Computed values

- MnCoPt₃Ni₃ [P4̄m2, tetragonal]: revPBE net magnetization 1.15 Bohr magnetons per atom
- Co7Rh [Amm2]: SCAN net magnetization 1.63 Bohr magnetons per atom
- Ru₄GeSi [P6̄m2, hexagonal]: PBEsol net magnetization 0.21 Bohr magnetons per atom
- Mo2V2S7Te [P3m1]: LDA net magnetization 0.00 Bohr magnetons per atom
- Cs₂Fe₅Sb₄ [Cmcm, orthorhombic]: PBE net magnetization 1.09 Bohr magnetons per atom
- SrCr2SiO6 [Cc]: r2SCAN net magnetization 0.60 Bohr magnetons per atom
- AgFeNiAl [F4̄3m, cubic], on the lattice of RuFeNiAl: LDA net magnetization 0.71 Bohr magnetons per atom
- eta-Fe₅Si₃, -3.6% biaxial strain in the (0001) plane: PBEsol net magnetization 0.75 Bohr magnetons per atom [expt.: unstrained Fe5Si3 (D8_8 (Mn5Si3 type), P63/mcm): saturation moment per atom 0.606 μB (0 K)]